First-principles data

crystal, space group, system, functional, remark, result
NiNaO₆I, "P312, No. 149", "neutral interstitial Ni, calculated in a cell of 27 atoms", r²SCAN+rVV10, -, net spin magnetization integrated over the cell 4 μ_B; maximum local spin moment 0.920 μ_B
2H-NbS₂, -, "Bi replacing S, 1-in-16 replacement", r²SCAN+rVV10, "doubtful: the cells may differ in a second way, such as a distortion that only some of them made, so their differences needn't come from the stated change", mean density of states in a window of roughly ±0.4 eV centred on E_F 0.602 states/eV per atom